With PBEsol, we obtain for the band of the Si-O stretch of OH bonded to Si (the lower in wavenumber of 2 such; one mode per cell) at the reacting site after the step O-H* + Hf(MeCp)2Me(OMe) → O-Hf(MeCp)2(OMe)* + CH4 on OH-terminated α-cristobalite SiO2(101) with 4.9 single Si-OH groups per nm² (computational cell 1.6 nm² in area) (remark: such values missed their lab check in r2SCAN+rVV10; another conformer than in r2SCAN+rVV10; the product may have lower forms) a harmonic wavenumber of 922 cm-1. Calculations on As on N's site next to B on Ga's site in wurtzite GaN [P63mc] (charge 0, Cs symmetry, local vibrational mode: the 4th highest of 5, in a phonon gap) with r2SCAN (remark: its lab check passed, but had no case like this) yield a harmonic wavenumber of 432 cm-1 and a harmonic wavenumber (¹⁰B in place of ¹¹B at the defect's B) of 436 cm-1. With rev-vdW-DF2, we obtain for the band of the twist of SiH2 bonded to Cl and Si (one mode per cell) at the reacting site after the step SiH2Cl2(g) → SiH2Cl* + Cl* (at two neighbouring top atoms (bare Si and bare Si)) on H/Si(111) (H-capped everywhere but the reacting site) (computational cell 1.2 nm² in area) (remark: the product may have lower forms) a harmonic wavenumber of 664 cm-1. With rev-vdW-DF2, we obtain for the band of the bend of NH bonded to two Mo and N (the lower in wavenumber of 2 such; one mode per cell) at the reacting site after the step N2H4 → NHNH2* + H* (N2H4 dissociates at a bond to H) on Mo(110) covered by half a monolayer of O in 3-fold hollow sites with (2×1) periodicity (computational cell 1.1 nm² in area) (remark: such values missed their lab check in r2SCAN+rVV10; the product may have lower forms) a harmonic wavenumber of 725 cm-1. Calculations on the band of the antisymmetric N-H stretch of NH2 bonded to Hf and Si (one mode per cell) at the reacting site after the step N-Hf(NH2)(NMe2)2* + NH3 → N-Hf(NH2)2(NMe2)* + HNMe2 (earlier: Hf(NMe2)4 binds at N-H and loses NMe2 as HNMe2, then NH3 replaces the grafted group's NMe2 with NH2, releasing HNMe2) on (0001) surface of β-Si3N4 bearing 6.0 NH2 and 6.0 NH per square nanometer (computational cell 1.5 nm² in area) with r2SCAN+rVV10 (remark: such values missed their lab check in r2SCAN+rVV10; the product may have lower forms) yield a harmonic wavenumber of 3542 cm-1, an anharmonic wavenumber (Morse estimate) of 3385 cm-1 and a harmonic wavenumber with D in place of H of 2606 cm-1. With r2SCAN+rVV10, we obtain for a gain peak (mostly the antisymmetric C-H stretch of CH3 bonded to Si) in the infrared difference spectrum (after less before, reacting groups only, field normal to the surface, 20 cm-1 line width) of the step SiMe3(NMe2) → SiMe3* + NMe2* on bare Al(111) (1.1 nm² cell) (remark: such values missed their lab check in r2SCAN+rVV10; the product may have lower forms) a harmonic wavenumber of 3073 cm-1. Calculations on the band of the bend of CH bonded to two C and Ru (mixed with the C-C stretch of CH bonded to two C and Ru; the 4th highest in wavenumber of 7 such; one mode per cell) at the reacting site after the step C5H5* → C5H4* + H* (earlier: Cp is adsorbed alone) on bare Ru(0001) (1.0 nm² cell) with r2SCAN+rVV10 (remark: such values missed their lab check in r2SCAN+rVV10; the product may have lower forms) yield a harmonic wavenumber of 962 cm-1. Calculations on the band of the symmetric C-H stretch of CH2 bonded to C and Si (one mode per cell) at the reacting site after the step O-H* + Si(nPr)Cl3 → O-Si(nPr)Cl2* + HCl on hydroxyl-terminated α-Al2O3(0001) (15.3 μ-OH/nm²) (computational cell 1.4 nm² in area) with rev-vdW-DF2 (remark: such values missed their lab check in r2SCAN+rVV10; the product may have lower forms) yield a harmonic wavenumber of 2933 cm-1. With HSE06 at r2SCAN's lattice, we obtain for the complex formed by a C-for-O substitution and a Ga-for-In substitution in c-indium oxide (charge +4, C1 symmetry, local vibrational mode: the highest of 3 found about its light atoms, an asymmetric O-C-O stretch) (remark: its lab check passed, but had no case like this; the defect has a further local mode, which wasn't calculated) a harmonic wavenumber of 1525 cm-1. Calculations on the band of the Al-C stretch of CH3 bonded to Al (one mode per cell) at the reacting site before the step AlMe2* → AlMe* + Me* (earlier: AlMe3 monomer dissociates at its bond to Me) on bare amorphous InGaZnO4 (1.2 nm² cell) with PBEsol (remark: such values missed their lab check in r2SCAN+rVV10; one small patch, and a learned potential made the glass) yield a harmonic wavenumber of 545 cm-1. With r2SCAN+rVV10, we obtain for a gain peak (mostly the symmetric C-H stretch of CH3 bonded to Si) in the infrared difference spectrum (after less before, reacting groups only, field normal to the surface, 20 cm-1 line width) of the step SiMe3(NMe2) → SiMe3* + NMe2* on bare GaAs(110) (1.4 nm² cell) (remark: the product may have lower forms) a harmonic wavenumber of 3010 cm-1. With rev-vdW-DF2, we obtain for the band of the rock of CH3 bonded to Si (the highest in wavenumber of 3 such; 3 modes per cell) at the reacting site after the step Ge-H* + SiMe3(NMe2) → Ge-SiMe3* + HNMe2 on (111) face of germanium with one hydrogen atom chemisorbed on each outermost atom (computational cell 1.2 nm² in area) (remark: the product may have lower forms) a harmonic wavenumber (intensity-weighted mean) of 827 cm-1.